Computed values

Formula & Symmetry & Case & Theory & Calculated band gap [eV] \\
\hline
Al2NP & P3m1 & at 1.5 GPa & DFT-HSE06 & 0.3 \\